compound  symmetry  case  functional  remark  result
sapphire (Al$_{2}$O$_{3}$)  -  vacancy on the Al sublattice complexed with a substitutional C impurity at the Al site, charge 0, spin 1, about C1 symmetry, nucleus: Al with 6 O at 1.89 to 1.95 Å, part of the defect, 3.71 Å from the atom with the most spin  HSE06  the ground state is unsure  quadrupole coupling constant C$_{Q}$(²⁷Al) 3.74 MHz; η$_{EFG}$ 0.16; spin-up minus spin-down electron count in the atom's Voronoi cell 0.000 electrons
quartz (SiO$_{2}$)  P3$_{2}$21  substitutional F impurity at the O site complexed with a substitutional Al impurity at the Si site, charge -1, spin 1/2, about C1 symmetry, nucleus: Al with 3 O at 1.71 to 1.73 Å and 1 F at 1.76 Å, part of the defect, 2.97 Å from the atom with the most spin  HSE06  this charge is never the stable one  quadrupole coupling constant C$_{Q}$(²⁷Al) 7.52 MHz; η$_{EFG}$ 0.10; spin-up minus spin-down electron count in the atom's Voronoi cell 0.043 electrons; local s-channel spin population (PAW-sphere projection) 0.001 electrons; site-projected net spin of p character (PAW sphere) 0.002 electrons; atomic d spin population ρ$_{d}$ (PAW sphere) 0.001 electrons
AlN (aluminum nitride)  -  substitutional P impurity at the N site, charge +3, spin 1/2, about C1 symmetry, nucleus: Al with 3 N at 1.83 to 1.86 Å and 1 P at 2.49 Å, 2.49 Å from the atom with the most spin  PBEsol on HSE06 geometries  a lower, rearranged state exists  quadrupole coupling constant C$_{Q}$(²⁷Al) 19.2 MHz; spin-up minus spin-down electron count in the atom's Voronoi cell 0.050 electrons